First-principles data

| Compound | System | Theory | Remark | Result |
|---|---|---|---|---|
| Sc-doped polar orthorhombic ZrO2 (Pca2₁) with Sc on 6.25% of cation sites and charge-compensating vacancies on 1.56% of O sites | in-plane lattice fixed to the polar phase's (111) plane at -2% biaxial strain, most stable orientation of this phase, one Zr30Sc2O63 special quasirandom structure | r2SCAN+rVV10 | - | effective coordination number of Sc 6.3; mean bond length of Sc 2.125 Å; effective coordination number of Zr 6.7; mean bond length of Zr 2.129 Å; effective coordination number of O 3.4; mean bond length of O 2.128 Å |
| Sc-doped wurtzite AlN with Sc on 50% of cation sites, confined to alternate (0001) planes | relaxed lattice, Al24Sc24N48 simulation cell | r2SCAN+rVV10 | - | effective coordination number of Sc 3.9; mean bond length of Sc 2.042 Å; effective coordination number of Al 3.9; mean bond length of Al 1.946 Å; effective coordination number of N 3.8; mean bond length of N 1.988 Å |
| scandium-doped tetragonal HfO2 (space group P42/nmc) with Sc on 6.25% of its cation sites and compensating vacancies on 1.56% of its O sites | in-plane lattice fixed to the polar phase's (001) plane at -3% biaxial strain, most stable orientation of this phase, one Hf30Sc2O63 special quasirandom structure | r2SCAN+rVV10 | - | effective coordination number of Sc 6.4; mean bond length of Sc 2.145 Å; effective coordination number of Hf 6.6; mean bond length of Hf 2.123 Å; effective coordination number of O 3.4; mean bond length of O 2.124 Å |
| perovskite GdScO3 | (001) film at +1% biaxial strain, space group P21/m | r2SCAN+rVV10 | not checked against measurements | effective coordination number of Sc 6; largest displacement of Sc from its ideal site 0.00 Å; largest displacement of O from its ideal site 0.74 Å |
| Sc-Nb co-doped Pbcn HfO2 (6.25 cat.% Sc, 6.25 cat.% Nb) | stress-free, Hf28Sc2Nb2O64 SQS supercell, one configuration | r2SCAN+rVV10 | - | effective coordination number of Sc 5.9; mean bond length of Sc 2.106 Å; effective coordination number of Hf 5.8; mean bond length of Hf 2.079 Å; effective coordination number of Nb 5.6; mean bond length of Nb 1.983 Å |
| anatase-type TiO2 with Ti-site co-doping by 1 Sc and 1 P per 8 formula units | lowest-energy configuration in the search, zero-stress geometry, symmetry Cm | r2SCAN+rVV10 | not checked against measurements | effective coordination number of Sc 5.5; largest displacement of Sc from its ideal site 0.17 Å; mean bond length of P 1.638 Å; shortest bond of P 1.589 Å; effective coordination number of P 4.7; largest displacement of P from its ideal site 0.36 Å |
| rock salt Al0.67Sc0.33N with Hf on 18.8% of the cation sites and compensating vacancies on 6.25% of the cation sites | stress-free, one quasi-random Al20Sc16Hf9N48 cell | r2SCAN+rVV10 | - | effective coordination number of Sc 5.7; mean bond length of Sc 2.192 Å; effective coordination number of Al 5.5; mean bond length of Al 2.073 Å; effective coordination number of Hf 5.7; mean bond length of Hf 2.161 Å |
| rocksalt-structured ZnO with substitutional Sc (4.17% of cation sites) and charge-compensating cation vacancies (2.08% of cation sites) | stress-free, Zn45Sc2O48 SQS supercell, one configuration | r2SCAN+rVV10 | - | effective coordination number of Sc 5.9; mean bond length of Sc 2.112 Å; effective coordination number of Zn 6.0; mean bond length of Zn 2.126 Å; effective coordination number of O 5.9; mean bond length of O 2.125 Å |
| HfO2:Sc,Nb (3.12 and 3.12 cat%, respectively) in the monoclinic P21/c phase | stress-free, Hf30ScNbO64 SQS supercell, one configuration | r2SCAN+rVV10 | - | effective coordination number of Sc 6.6; mean bond length of Sc 2.149 Å; effective coordination number of Hf 6.7; mean bond length of Hf 2.125 Å; effective coordination number of Nb 6.5; mean bond length of Nb 2.041 Å |
| La,Sc-codoped m-Hf0.5Zr0.5O2 (P21/c), 6.25% La and 6.25% Sc per cation site, compensating V_O on 3.12% of O sites | stress-free, Hf14Zr14La2Sc2O62 SQS supercell, one configuration | r2SCAN+rVV10 | - | effective coordination number of Sc 5.7; mean bond length of Sc 2.113 Å; effective coordination number of O 3.3; mean bond length of O 2.137 Å |
| Hf0.5Zr0.5O2:Sc,Ta (12.5 and 12.5 cat%, respectively) in the monoclinic P21/c phase | stress-free, Hf12Zr12Sc4Ta4O64 SQS supercell, one configuration | r2SCAN+rVV10 | - | effective coordination number of Sc 6.4; mean bond length of Sc 2.140 Å; effective coordination number of Hf 6.7; mean bond length of Hf 2.125 Å; effective coordination number of Zr 6.7; mean bond length of Zr 2.135 Å |